La₅YO₉ (R3), substitutional nitrogen impurity at the oxygen site (site 2 of 5), 1 out of 18; DFT-PBE; substitution energy 5.72 eV